Within DFT-PBEsol, β-pyrochlore CsW2O6 is found to have a shear modulus of 88 GPa and a Young's modulus of 215 GPa.

Within derived from HSE06, and from the study of doping limits (r2SCAN, against HSE06's band edges), Rb3BAs2 (C2/c) is found to have a span between the two doping limits of 2.40 eV.

antiperovskite Sc3AlC (Pm-3m) was studied in DFT (r2SCAN), where its surface energy of the lowest termination of the easiest face equals 1.43 J/m² and its work function of the lowest termination of the easiest face equals 3.32 eV.

Mn2Se3 (C2/m) was studied in DFT (r2SCAN), where its volume equals 21.6 Å³ per atom.